CaO10Si2Sr5 (C2/c) by HSE06 -> calculated least direct gap 5.46 eV, density 4.42 g/cm³, energy above competing phases 25 meV/atom
AgCs2Te4V (Fddd) by HSE06 -> calculated least direct gap 1.72 eV, calculated band gap with spin-orbit coupling 1.37 eV
La3Mo6O24Tl (P1) by r2SCANh -> calculated least direct gap 3.56 eV, calculated band gap with spin-orbit coupling 3.48 eV, density 5.23 g/cm³, energy above competing phases 11 meV/atom
CaMgMo2O8 (C2/m) by HSE06 -> calculated least direct gap 5.90 eV, density 3.56 g/cm³, energy above competing phases 16 meV/atom
Bi2O3 (Pa-3) by HSE06 -> calculated least direct gap 4.02 eV, density 8.23 g/cm³, energy above competing phases 21 meV/atom; vs measured: Bi2O3 (monoclinic, P21/c): density = 9200 kg/m³, or 9.2 g/cm³; Bi2O3 (β, tetragonal, P-421c): band gap = 2.58 eV
InLaN2 (Pnma) by HSE06 -> calculated least direct gap 1.72 eV, calculated band gap with spin-orbit coupling 1.66 eV, density 7.63 g/cm³, energy above competing phases 55 meV/atom
ScGaAl2N4 (Cmc21) by HSE06 -> calculated least direct gap 4.69 eV, density 4.04 g/cm³, energy above competing phases 124 meV/atom
BeCu2SiTe4 (I-42m) by HSE06 -> calculated least direct gap 1.10 eV, calculated band gap with spin-orbit coupling 0.65 eV, density 5.56 g/cm³, energy above competing phases 32 meV/atom
O5SiZn2 (Imm2) by HSE06 -> calculated least direct gap 4.45 eV
Ac2AsSb (P6_3/mmc) by r2SCAN+rVV10 -> calculated least direct gap 0.45 eV
Ca2BiAt (P63/mmc) by HSE06 -> calculated least direct gap 1.24 eV
O6Pb2Te (P312) by HSE06 -> calculated least direct gap 2.73 eV, calculated band gap with spin-orbit coupling 2.20 eV
Be4HgTe5 (I-4) by HSE06 -> calculated least direct gap 2.98 eV, calculated band gap with spin-orbit coupling 2.24 eV
AlFe2V (R3m) by HSE06 -> calculated least direct gap 1.21 eV
Ga2S3 (P-4m2) by HSEsol -> calculated least direct gap 3.37 eV, density 2.67 g/cm³, energy above competing phases 16 meV/atom; vs measured: Ga2S3 (Cc): band gap = 3.4 eV; Ga2S3 (β): density = 3.63 g/cm³ (300 K)
O5PTa (Pnma) by r2SCAN -> calculated least direct gap 3.54 eV